## K₃SmAs₂S₈(010) surface in C2/c, #15, K₂S₂ (out of K₃S₂) termination above 2 As, from the bulk band edges
r2SCAN+rVV10 results
remark: 4f levels left out
ionisation energy: 4.77 eV

## GeVTe₆(201̄) surface in C2/m, #12, Te termination above Te and Te, from the bulk band edges
HSE06 results
ionisation energy: 4.80 eV